Computed values

* trigonal H2Ca2O3 in P-3m1: GLLB-SC average electron effective mass 0.58 m₀
* Cu3NbSe4 in I-42m: vdW-DF2 (remark: doubtful: the gap is so narrow that the bands may be inverted) average electron effective mass 0.44 m₀
* tetragonal LiCa2CuO4 in P4/mmm: r2SCAN average electron effective mass 1.22 m₀
* Ca2Sn4Se3S3 in P2/m: HLE17 average electron effective mass 0.28 m₀